DFT results

According to DFT-PBE, LaNiPt4 (Cmmm) has a mass per unit volume of 14.95 g/cm3, a mean NN distance of 2.698 Å, a length of lattice vector a of 5.519 Å, a b-axis length of 9.020 Å, a lattice parameter c of 4.364 Å and a mean nearest-neighbour (NN) distance of nickel for a coordination number of 6 of 2.618 Å.
According to DFT-PBEsol, SrHfTaNbO8 (Cm) has a mass per unit volume of 6.699 g/cm3, a mean NN distance of 1.965 Å, a length of lattice vector a of 15.19 Å, a b-axis length of 3.876 Å, a lattice parameter c of 5.685 Å and a lattice angle β of the conventional cell of 98.34 degrees.